We ran r2SCAN on Ge6La4Mg7 (space group #12) and found that its calculated VBM–CBM gap is 0.00 eV.